Simulation summary

trigonal Y$_{3}$Sc$_{2}$AlN$_{6}$ in P3m1 was studied in DFT (r2SCAN), where its lowest zone-centre optic mode frequency (negative when imaginary) equals 87.44 1/cm.
orthorhombic VCu$_{2}$ in Immm was studied in MACE-MPA-0 (machine-learned potential), where its lowest zone-centre optic mode frequency (negative when imaginary) equals 135.0 1/cm.
orthorhombic Au$_{3}$Ag$_{4}$ in Immm (under uniaxial strain of +3.6% in the [010] direction, other dimensions fixed) was studied in EAM (force field), where its lowest zone-centre optic mode frequency (negative when imaginary) equals 27.25 1/cm.
trigonal Zr$_{2}$PdNi$_{3}$Al$_{2}$ in P3m1 was studied in DFT (PBEsol), where its lowest zone-centre optic mode frequency (negative when imaginary) equals 109.2 1/cm, its ρ$_{ph}$(300 K) in the ab plane equals 22.60 μΩ-cm, its phonon contribution to the c-axis resistivity at 300 K equals 31.55 μΩ-cm, its electron-phonon coupling parameter equals 0.442 and its mean free path l$_{e}$ of conduction electrons at 300 K equals 4.687 nm.
Within MACE-MPA-0 (machine-learned potential), AuGeTaO5 in C2/c is found to have a lowest zone-centre optic mode frequency (negative when imaginary) of -108.8 1/cm.
Within PET-OMat-S (machine-learned potential), tetragonal NaCa$_{3}$Zn$_{2}$ in P4mm is found to have a lowest zone-centre optic mode frequency (negative when imaginary) of 47.28 1/cm.
tetragonal ordered AlAs$_{0.8}$Sb$_{0.2}$ in I-4 was studied in DFT (r2SCAN), where its lowest zone-centre optic mode frequency (negative when imaginary) equals 105.8 1/cm, its direction-averaged lattice contribution to the thermal conductivity at 300 K equals 49.92 W/mK, its κ$_{ph}$(300 K) perpendicular to the c axis equals 50.16 W/mK, its lattice thermal conductivity κ$_{L}$ along c at 300 K equals 49.45 W/mK and its orientation-averaged phonon thermal conductivity at 300 K for isotopically pure material equals 50.62 W/mK.
Ba3LaO4 in C2/m (-4.5% biaxial strain in the (001) plane, other dimensions held) was studied in DFT (PBEsol), where its lowest zone-centre optic mode frequency (negative when imaginary) equals 88.56 1/cm.
Within DFT-LDA, tetragonal YInN$_{2}$ in I4$_{1}$/amd is found to have a lowest zone-centre optic mode frequency (negative when imaginary) of 121.5 1/cm.
hexagonal YAuSi in P6$_{3}$mc was studied in DFT (r2SCAN), where its lowest zone-centre optic mode frequency (negative when imaginary) equals 42.31 1/cm.
Within GFN1-xTB (tight binding), rhombohedral ordered PbSe$_{0.5}$Te$_{0.5}$ in R-3m (ε$_{biax}$ = +3% in the (0001) plane, all other strains zero) is found to have a lowest zone-centre optic mode frequency (negative when imaginary) of -88.09 1/cm.
rhombohedral Si$_{3}$Ge$_{4}$ in R-3m was studied in DFT (PBEsol), where its lowest zone-centre optic mode frequency (negative when imaginary) equals 43.09 1/cm, its direction-averaged lattice contribution to the thermal conductivity at 300 K equals 46.45 W/mK, its κ$_{ph}$(300 K) perpendicular to the c axis equals 52.59 W/mK, its lattice thermal conductivity κ$_{L}$ along c at 300 K equals 34.15 W/mK and its orientation-averaged phonon thermal conductivity at 300 K for isotopically pure material equals 53.01 W/mK.
cubic Ag$_{2}$In in Fd-3m was studied in hybrid DFT (HSE06), where its lowest zone-centre optic mode frequency (negative when imaginary) equals -46.18 1/cm.
Nb2Ga in I4/mmm was studied in DFT (PBEsol), where its lowest zone-centre optic mode frequency (negative when imaginary) equals 183.2 1/cm.
cubic CdPd$_{2}$Cu in Fm-3m (at the lattice parameters of ZnPd$_{2}$Cu) was studied in MACE-MPA-0 (machine-learned potential), where its lowest zone-centre optic mode frequency (negative when imaginary) equals 171.8 1/cm.
tetragonal InAl$_{2}$P$_{2}$As in I-4m2 was studied in PET-OMAD-S (machine-learned potential), where its lowest zone-centre optic mode frequency (negative when imaginary) equals 73.51 1/cm, its direction-averaged lattice contribution to the thermal conductivity at 300 K equals 23.69 W/mK, its κ$_{ph}$(300 K) perpendicular to the c axis equals 26.96 W/mK and its orientation-averaged phonon thermal conductivity at 300 K for isotopically pure material equals 23.73 W/mK.
cubic CsNa$_{2}$As in Fm-3m was studied in SOGGA, where its lowest zone-centre optic mode frequency (negative when imaginary) equals 64.40 1/cm and its refractive index difference n$_{e}$ − n$_{o}$ equals 0.000.
Within SevenNet-l3i5 (machine-learned potential), trigonal SrLaAg$_{2}$Si$_{2}$ in P-3m1 is found to have a lowest zone-centre optic mode frequency (negative when imaginary) of 73.32 1/cm.
monoclinic Sc$_{2}$GeS$_{4}$ in C2/m was studied in PET-MAD-S 1.6 (machine-learned potential), where its lowest zone-centre optic mode frequency (negative when imaginary) equals 35.73 1/cm.
Within DFT (r2SCAN), Hg4Zn3Se2Te5 in R3m (+1.6% biaxial strain in the (11-20) plane) is found to have a lowest zone-centre optic mode frequency (negative when imaginary) of 15.39 1/cm.
Within SevenNet-l3i5 (machine-learned potential), tetragonal Pb$_{3}$S$_{2}$Se in P4/mmm is found to have a lowest zone-centre optic mode frequency (negative when imaginary) of -36.74 1/cm.
Within SevenNet-l3i5 (machine-learned potential), orthorhombic Hf$_{2}$VCN$_{2}$ in Imm2 (remark: not the ground state) is found to have a lowest zone-centre optic mode frequency (negative when imaginary) of 100.7 1/cm.
Within DFT (PBEsol), tetragonal Co$_{4}$Si in I4/m (under uniaxial strain of -1.5% in the [001] direction, other dimensions fixed) is found to have a lowest zone-centre optic mode frequency (negative when imaginary) of 197.8 1/cm.
monoclinic CdBiS$_{2}$I in C2/m was studied in hybrid DFT (HSE06), where its lowest zone-centre optic mode frequency (negative when imaginary) equals 22.20 1/cm.